DFT results

PBEsol+U predicts that BaCoF4 (barium cobalt fluoride) [Cc] has an ε_s of 12.9. r2SCAN and r2SCAN+rVV10 predicts that InSb3Se6 [P21/m] has an ε_s of 35.1. DFT (r2SCAN) predicts that Ag2GaAlO4 (silver gallium aluminum oxide) [I-4] has an ε_s of 10.4. r2SCAN and r2SCAN+rVV10 predicts that K4Au6S5 (potassium gold sulfide) [P-62c] has an ε_s of 7.5.